DFT results

At the transition-state theory on ωB97M-V//r²SCAN+rVV10 level, the reaction N-H* + RuCpEt(CO)2 → N-Ru(C5H5)(CO)2* + C2H6 (RuCpEt(CO)2 = dicarbonyl(cyclopentadienyl)(ethyl)ruthenium) on amorphous Si3N4 with 4.3 NH2 and 4.3 NH per nm² (1.16 nm² cell, gas at 10 Pa) (remark: r2SCAN+rVV10 missed its lab check on sticking probabilities; its edge-sharing tetrahedra may be unusually reactive; one patch of a glass that a learned potential made; the slab has a lower form; with estimated vibrations) shows a log10 k_fwd (k_fwd in s⁻¹, adsorbed reactant) at 250 °C of -13.7.

At the PBEsol + Kubo-Greenwood level, a random distribution of aluminum vacancies in Os2Al3 (I4/mmm) (Al-site fraction 10%, overall site fraction 6.0/100, no phonons, direction-averaged) (remark: not checked against measurements; spin-orbit coupling, which is left out, would probably raise it) shows a residual electrical resistivity of 108 μΩ·cm and a residual resistivity per unit defect concentration of 18 μΩ cm per % of sites.